DFT results

wurtzite-structure (B4) CoO(0001) with 5.7 bridging OH per nm², standing in for the native oxide of cobalt, reaction Ru(tmm)(CO)3 → Ru(tmm)(CO)2* + CO (Ru(tmm)(CO)3 = tricarbonyl(trimethylenemethane)ruthenium) at a full inhibitor layer of aniline (bound by aniline + OH* → C6H6N* + H2O; 3.6 per nm²), 1.40 nm² supercell; optB88-vdW//r2SCAN+rVV10 (remark: not checked against measurements; from a constrained structure, not a true saddle; this method nearly closes the oxide's gap); ΔE‡ relative to the separated reactants: 1.46 eV; activation barrier from the adsorbed state: 2.27 eV; shift of the transition-state energy by the inhibitor, inhibited less uninhibited surface, each at its best site: 0.83 eV
bare Ru(0001) slab, reaction Hf(NMe2)4 → C8H23HfN4* + H* (by C-H scission; Hf(NMe2)4 = tetrakis(dimethylamido)hafnium) at a full inhibitor layer of (dimethylamino)dimethyl(octyl)silane (bound by SiMe2(nOct)(NMe2) → SiC12H28N* + ½ H2; 1.9 per nm²), less one molecule per cell,, 1.57 nm² supercell; optB88-vdW//r2SCAN+rVV10 (remark: not checked against measurements; an unconfirmed saddle; the inhibitors move aside, over an unknown barrier; the reference layer relaxed to a lower form); ΔE‡ relative to the separated reactants: -0.47 eV; activation barrier from the adsorbed state: 0.81 eV; shift of the transition-state energy by the inhibitor, inhibited less uninhibited surface, each at its best site: 2.26 eV